Calculated properties

transition-state theory on CCSD(T)//PBE0-D3(BJ) run on gas-phase reaction Al(OiPr)3 → Al(OH)(OiPr)2 + propene (remark: not checked against measurements) finished: log10 k∞ (s⁻¹) at 200 °C = -15.1, log10 k∞ (s⁻¹) at 300 °C = -9.9, log10 k∞ (s⁻¹) at 400 °C = -6.2
B2GP-PLYP-D3(BJ)//ωB97X-D3(BJ) run on the gas-phase dissociation InMe2(NMe3) → InMe2 + NMe3 (remark: not checked against measurements) finished: D_0 = 0.71 eV